Simulation summary

Q: What does DFT (LDA) give for the (010) surface of Hf2ZrTiN4 [C2/m] (4.7 Å film) (remark: doubtful: it includes the strain energy of another functional's geometry)?
A: The surface formation energy is 3.44 J m⁻².

Q: What does DFT-PBEsol give for a (100)-oriented Ag₂CuSnSe₄ surface [I4̄2m] (thickness t = 11.4 Å)?
A: The surface formation energy is 0.53 J m⁻².

Task: estimate the r²SCAN+SOC result for a (110)-oriented PuIn surface [P4/mmm] (thickness t = 8.8 Å) (remark: doubtful: it includes the strain energy of another functional's geometry).
Answer: surface formation energy 0.94 J m⁻²

Task: estimate the DFT-PBEsol result for a (112̄0)-oriented Ga₄AlPSb₄ surface [R3m] (thickness t = 4.2 Å).
Answer: surface formation energy 0.46 J m⁻²

Task: estimate the DFT-r2SCAN result for a (110)-oriented CrMnIrSi surface [F4̄3m] (thickness t = 4.1 Å) (remark: doubtful: it includes the strain energy of another functional's geometry).
Answer: surface formation energy 1.86 J m⁻²

Task: estimate the HSE12s result for a (112̄0)-oriented Mo₂CoNiSi₂ surface [R3m] (thickness t = 5.8 Å) (remark: doubtful: it includes the strain energy of another functional's geometry).
Answer: surface formation energy 2.10 J m⁻²

Q: What does AM05 give for a (100)-oriented Ba₂NiB₂O₆ surface [C2/m] (thickness t = 12.3 Å) (remark: doubtful: it includes the strain energy of another functional's geometry)?
A: The surface formation energy is 0.71 J m⁻².

Q: What does DFT-r2SCAN give for a (112̄0)-oriented AgCuAl₄ surface [P3m1] (thickness t = 7.1 Å)?
A: The surface formation energy is 1.09 J m⁻².